Calculated properties

## tetragonal In3GaSb4(101) (space group I-42m), top layer Sb, then In, from the bulk band edges
HSE results
EA: 4.14 eV

## triclinic Na3CoO3(100) (space group P-1), top layer Na, then Na and 2 O, from the bulk band edges
HSE results
EA: 0.28 eV

## triclinic InGa3O6(010) (space group P-1), top layer O, then InGaO3, from the bulk band edges
r²SCAN results
EA: 4.30 eV

## monoclinic Ca2Rh3O8(110) (space group C2/m), top layer O, then O and Ca, from the bulk band edges
r²SCAN results
EA: 4.87 eV